DFT results

Sr2TcO4 in I4/mmm was studied in HSE, where its calculated electronic band gap equals 0.00 eV.

Within r²SCAN, the (010) surface plane of Cu2HgIn2S5 in Cm (7.9 Å slab) is found to have a valence band maximum below the vacuum level of 5.20 eV.

Cu4In3Bi in Pmm2 was studied in r²SCAN, where its density equals 8.754 g cm⁻³, its mean nearest-neighbour distance equals 2.598 angstrom, its lattice parameter a equals 4.157 angstrom, its unit-cell edge length b equals 5.019 angstrom, its c-axis lattice parameter equals 7.342 angstrom and its avg. distance from In to its 6 NNs equals 2.722 angstrom.

The (100) surface plane of Yb3Co in Pnma (3.6 Å slab) was studied in r²SCAN, where its electron work function equals 2.58 eV.

Within GGA-PBEsol, Fe5B2Ga in I4/mcm is found to have a formation enthalpy of -0.25 eV/atom.

ScGeBiTe4 in R3m was studied in LDA, where its harmonic mean of the directional hole effective masses equals 0.405 m_e.

Within r2SCAN+D3(BJ), Hf2STe3 in C2/m is found to have a DOS near EF (about ±0.4 eV) of 0.176 states/eV per atom.

InGaAl2S4Se2 in Cm was studied in r²SCAN (remark: doubtful: it includes the strain energy of another functional's geometry), where its formation enthalpy equals -0.93 eV/atom.

Within r²SCAN, N_O (site 1 of 2) in Ni2FeTaO6 in R3 (substituted fraction x = 1/24) is found to have a total spin magnetic moment of the cell of 19 Bohr magnetons and a maximum atom-resolved spin moment of 3.955 Bohr magnetons.

Ti_Hf in MgHf2Ga9 in P4/mmm (substituted fraction x = 1/8) was studied in HSE, where its DOS near EF (about ±0.4 eV) equals 0.348 states/eV per atom.

The (001) surface plane of Mg4Co in C2/c (11.7 Å slab) was studied in LDA (remark: doubtful: it includes the strain energy of another functional's geometry), where its surface energy σ equals 1.04 J/m2.

Within r²SCAN, the (10-10) surface plane of Mg3Ir2RhGa3 in P-62m (18.8 Å slab) is found to have a DOS near EF (about ±0.2 eV) of 0.371 states/eV per atom.

Within r²SCAN, SnPt3SSe7 in P3m1 is found to have a DOS near EF (about ±0.4 eV) of 0.121 states/eV per atom.

The (110) surface of Ti3IrRh2 in P4/mmm (8.2 Å film) was studied in r²SCAN, where its calculated electronic band gap equals 0.00 eV.

Within PET-MAD-S 1.6 (machine-learned potential), Hf_Ti in Zr3TiWSi3 in P-6c2 (substituted fraction x = 1/4) is found to have a substitutional energy of 0.26 eV.

Cu3AsS4 in P-43m was studied in r2SCAN+SOC, where its DOS near EF (about ±0.4 eV) equals 0.362 states/eV per atom.

The (001) surface of Pd2Zn3Al2 in C2/m (12.6 Å film) was studied in r²SCAN, where its mean nearest-neighbour distance equals 2.611 angstrom, its vertical distance between the film's topmost and bottommost nuclei equals 11.48 angstrom and its shortest interatomic contact equals 2.551 angstrom.

Within LDA, Ta_W (next to 6 Te) in W2STe3 in P-3m1 (substituted fraction x = 1/12) (remark: doubtful) is found to have a total spin magnetic moment of the cell of 0.001 Bohr magnetons and a maximum atom-resolved spin moment of 0.000 Bohr magnetons.

Within HISS, Mn_Mg in ringwoodite (Mg2SiO4) (substituted fraction x = 1/16) is found to have a calculated largest energy gap near the Fermi level of 5.890 eV, a calculated gap between the highest occupied and lowest unoccupied levels of 5.890 eV, a total spin magnetic moment of the cell of 5 Bohr magnetons and a maximum atom-resolved spin moment of 4.401 Bohr magnetons. Experimentally, undoped Mg2SiO4 (forsterite, Pnma) has a band gap of 8.4 eV (single crystal).

Within GGA-PBEsol, HgZn3S3Se in R3m is found to have an average electron effective mass of 0.10 m_e.

Within r²SCAN, a neutral Cu-on-Ni antisite (site 2 of 2) in PtNi2CuAl4 in Pmmm (32-atom cell, from the pure elements) is found to have a formation energy E_f of 0.90 eV.

Within HSE, Ga5P3Se3 in Pm is found to have a calculated largest energy gap near the Fermi level of 1.593 eV and a calculated gap between the highest occupied and lowest unoccupied levels of 1.593 eV.

The (100) surface of CaMgSb in I4/mmm (8.8 Å film) was studied in HSE, where its valence band maximum below the vacuum level equals 3.70 eV.

Cu3AgCd2Ge2S2Te6 in P1 was studied in r²SCAN, where its ΔH_mix relative to Cu2CdGeSTe3 (Cm) and Ag2CdGeSTe3 (Cm) equals 3.334 meV atom⁻¹.

Within evGW0@r2SCAN, Cu2CdSnS4 in Pmn21 (remark: doubtful) is found to have a calculated largest energy gap near the Fermi level of 0.318 eV. Experimentally, Cu2CdSnS4 (I-42m) has an optical gap of 1.37 eV.

A neutral Pt-on-Fe antisite (next to 4 Co and 10 Fe) in Fe9Co2Pt in P4/mmm (24-atom cell) was studied in r²SCAN, where its DOS near EF (about ±0.4 eV) equals 0.478 states/eV per atom, its degree of spin polarisation around EF equals -46.51 %, its total spin magnetic moment of the cell equals 57.14 Bohr magnetons and its maximum atom-resolved spin moment equals 3.047 Bohr magnetons.

Cu_Mg (site 2 of 2) in Mg2Cd3Zn3S8 in Pm (substituted fraction x = 1/4) was studied in N12 (remark: doubtful: the moment doesn't fit the electron count, so bands are partly filled on this k-mesh), where its total spin magnetic moment of the cell equals 0.773 Bohr magnetons and its maximum atom-resolved spin moment equals 0.259 Bohr magnetons.

Within HISS+SOC, Pd4Pt2Ge3 in Amm2 is found to have a DOS near EF (about ±0.4 eV) of 0.161 states/eV per atom.

The (10-10) surface of PtCu2 in P-3m1 (6.9 Å film) was studied in HSE12s, where its electron work function equals 4.86 eV.

Within HLE16, the (110) surface of K3BAs2 in C2/c (19.0 Å film) is found to have a valence band maximum below the vacuum level of 3.47 eV.

Within SG4, Zr_Y in YB4 in P4/mbm (substituted fraction x = 1/8) is found to have a substitutional energy of 0.88 eV.

Within r²SCAN, HfW2TiO8 in Imm2 is found to have a DOS near EF (about ±0.4 eV) of 0.381 states/eV per atom.